triclinic Ga3AlAs4 (P1), 42% unlike-species pairs, Cm ordering
functional: GGA-PBEsol
energy relative to the Pm order: -0.091 meV/atom